At the DD-r2SCANH level, monoclinic MgCaC3 [P21/m] shows a minimum direct energy gap less the fundamental gap with the dielectric-dependent hybrid DD-r²SCANH of 0.05 eV. According to DD-r2SCANH with spin-orbit coupling, Li4Ba3Si2N6 [C2/m] has a minimum direct energy gap less the fundamental gap with the dielectric-dependent hybrid DD-r²SCANH of 0.05 eV. According to DD-r2SCANH with spin-orbit coupling, tetragonal WCuCsTe4 [I-4] has a minimum direct energy gap less the fundamental gap with the dielectric-dependent hybrid DD-r²SCANH of 0.35 eV. At the DD-r2SCANH with spin-orbit coupling level, LaW2SbO9 [C2/c] shows a minimum direct energy gap less the fundamental gap with the dielectric-dependent hybrid DD-r²SCANH of 0.05 eV. According to DD-r2SCANH with spin-orbit coupling, trigonal Cu2AgY3Se6 [P31m] has a minimum direct energy gap less the fundamental gap with the dielectric-dependent hybrid DD-r²SCANH of 0.31 eV. According to DD-r2SCANH with spin-orbit coupling, monoclinic Al3Zn2Cd2Cu3Te8Se2 [C2] has a minimum direct energy gap less the fundamental gap with the dielectric-dependent hybrid DD-r²SCANH of 0.00 eV. At the DD-r2SCANH with spin-orbit coupling level, monoclinic U2Sr3N6 [C2/m] shows a minimum direct energy gap less the fundamental gap with the dielectric-dependent hybrid DD-r²SCANH of 0.01 eV. According to DD-r2SCANH with spin-orbit coupling, wulfenite (PbMoO4) [I41/a] has a minimum direct energy gap less the fundamental gap with the dielectric-dependent hybrid DD-r²SCANH of 0.14 eV.